Migration of the Mo interstitial in W2N (space group I4_1/amd) was studied in DFT (r2SCAN), where its QTAIM charge of Mo in the ground-state configuration equals -0.03 e, its magnetic moment of the molybdenum atom in the minimum-energy configuration equals 0 μB, its relaxation volume in the lowest-energy state equals 23.6 Å3, its shortest Mo-W distance in the lowest-energy state equals 2.34 Å and its shortest Mo-N distance in the lowest-energy state equals 2.49 Å.
N on O's site near the interface of Al2O3 on Al0.25Ga0.75N(0001) (1.0 Å into the amorphous Al2O3 from interface 1, the Ga face, (0001), of Al0.25Ga0.75N against Al2O3, at a site bonded to 2 Al + 1 Ga) was studied in HISS (remark: one site in one model; not converged with the cell's size; the same calculation in HSE06 missed its lab check), where its disproportionation energy U_eff for 2 D^q → D^(q+1) + D^(q−1), q = 0 equals 1.80 eV.
The band of the Ge-B stretch of BH2 bonded to Ge and Si (mixed with the wag of BH2 bonded to Ge and Si; bend of SiH bonded to B and two Si; the higher in wavenumber of 2 such; one mode per cell) at the reacting site after the step BH3(g) → BH2* + H* (at the two atoms of one dimer (bare Si and bare Ge)) on Si(001)-(2×1) surface terminated with hydrogen except at the reaction site (computational cell 2.4 nm² in area) was studied in r²SCAN+rVV10 (remark: other bonds also changed, which the equation doesn't show; the product may have lower forms), where its harmonic wavenumber equals 607 cm^-1.
Within r²SCAN-D4//ωB97X-D3(BJ), the gas-phase dissociative ionization e⁻ + Te(OH)(OtBu) → Te(OH)⁺ + OtBu + 2 e⁻ (remark: not checked against measurements) is found to have a 0 K thermochemical threshold energy of 10.85 eV.
Within G₀W₀@r²SCAN + r²SCAN relaxation energies, Ni_i in HfSiO4 (space group I4_1/amd) (remark: a lower state may be missing; less sure for a partly filled d or f shell; the host's gap may be too narrow; not converged with the cell's size; not checked against measurements) is found to have a (0/+1) donor level above the valence band of 5.18 eV and a (−2/0) transition level above the valence band of 6.53 eV.
Within hybrid DFT (HSE06), the complex formed by a vanadium substitutional on Si and a missing Si atom in 4H-SiC (space group P6_3mc) (first defect on the hexagonal (h) and second on the cubic (k) Si site, net magnetic moment 1 μB when the charge is 0 and 2 μB when it is -1) (remark: the same atoms are lower as another defect; the spin is unsure; may be a broken-symmetry spin state) is found to have a (−1/0) acceptor level above the valence band of 1.55 eV and a (−1/0) acceptor level below the conduction band of 1.59 eV.
B on Be's site next to Li on Be's site in wurtzite BeO (space group P63mc) (charge 0) was studied in DFT (r2SCAN) (remark: such values missed their lab check, which had only other elements), where its Be 1s core-electron binding energy shift ΔCEBE referenced to defect-free bulk (initial-state model, mean of 2 atoms at a distance of 2.3 Å from the defect centre) equals 0.14 eV, its initial-state chemical shift of the beryllium 1s binding energy for one atom 2.4 Å from the centre of the defect, referenced to the perfect lattice equals -0.02 eV, its initial-state chemical shift of the beryllium 1s binding energy for one atom 3.0 Å from the centre of the defect, referenced to the perfect lattice equals -0.32 eV, its initial-state Be 1s core-level binding energy shift relative to the pristine crystal, averaged over 2 atoms at 3.6 Å from the defect center (lower value of 2 inequivalent site types at that distance) equals -0.38 eV, its initial-state Be 1s core-level binding energy shift relative to the pristine crystal for an atom 3.6 Å from the defect center (higher value of 2 inequivalent site types at that distance) equals 0.34 eV and its initial-state chemical shift of the beryllium 1s binding energy for one atom 4.0 Å from the centre of the defect, referenced to the perfect lattice equals -0.40 eV.
Within hybrid DFT (HSE06), Co_Al in AlN (charge 0, spin 2, about Cs symmetry, nucleus: Al with 4 N at 1.88 to 1.90 Å, 3.09 Å from the atom with the most spin) (remark: the isotropic part lacks core polarization) is found to have a smallest-magnitude principal component of A(²⁷Al) of 0.40 MHz, an aluminum-27 A-tensor principal value ranked second by magnitude of 1.01 MHz and a largest-magnitude principal component of A(²⁷Al) of 2.95 MHz.
Within hybrid DFT (HSE06), Cd on Si's site in zinc-blende SiGe (space group F-43m) (an ordered alloy, charge -1, spin 1/2, about Cs symmetry, nucleus: Ge with 3 Si at 2.36 to 2.39 Å and 1 Cd at 2.52 Å, 4.14 Å from the atom with the most spin, mean of 2 alike) (remark: sensitive to the k-mesh; the isotropic part lacks core polarization) is found to have a smallest-magnitude principal value of the ⁷³Ge hyperfine tensor of -2.03 MHz, a ⁷³Ge principal hyperfine coupling constant of intermediate magnitude of -2.25 MHz and a principal ⁷³Ge HFCC of greatest magnitude of -8.48 MHz.
Within CCSD(T)//ωB97X-D3(BJ), the gas-phase dissociative ionization e⁻ + SeMePh → SeMe + Ph⁺ + 2 e⁻ (remark: not checked against measurements) is found to have a 0 K thermochemical threshold energy of 11.41 eV.
O trapped at a vacancy of B in NbB2 (space group P6/mmm) (O next to 1 B) was studied in DFT (r2SCAN) (remark: the real crystal is probably full of vacancies, unlike this ideal one), where its q_Bader(O) equals -1.52 e and its O Bader volume equals 9.2 Å3.
the gas-phase formation of RuH2Cl2 and HCl from RuHCl3 and H2 by protonolysis was studied in r²SCAN-D4//ωB97X-D3(BJ) (remark: the same calculation in ωB97M-V missed its lab check on transition metals' reaction enthalpies; a ground state's spin is unsure), where its ΔrH(298 K) equals -0.3 kJ mol⁻¹.